DFT results

Crystal & Symmetry & System & Theory & Result \\
\hline
trigonal MoV₂TaCN₃ & P3m1 & -2.4% (0001) biaxial strain & PBE & lattice parameter a 2.781 Å; lattice parameter c 11.20 Å; calculated density 9.581 g/cm3; avg. NN distance r$_{NN}$ 2.095 Å; minimum first-shell coordination distance d$_{min}$ of Mo 2.151 Å; longest center-to-vertex distance in the Mo coordination polyhedron 2.184 Å \\
Hg$_2$SSe & P$\bar{4}$m2 & - & PBEsol & lattice parameter a 4.253 Å; lattice parameter c 6.021 Å; calculated density 7.809 g/cm3; avg. NN distance r$_{NN}$ 2.585 Å \\